Within DFT (r2SCAN), AuCu2SbS4 (space group I-42m) (under uniaxial strain of +1% in the [001] direction) is found to have a mean transverse strain of -0.411 %. Within DFT (r2SCAN), wurtzite aluminium nitride (under uniaxial strain of +0.5% in the [0001] direction) is found to have a mean transverse strain of -0.094 %. Within DFT (r2SCAN), In2Ga2BAs5 (space group I-4m2) (+4.5% uniaxial strain along [110]) is found to have a mean transverse strain of -1.280 %. Ni2In3 (space group P-3m1) (under uniaxial strain of +0.8% in the [11-20] direction) was studied in DFT (r2SCAN), where its mean transverse strain equals -0.232 %.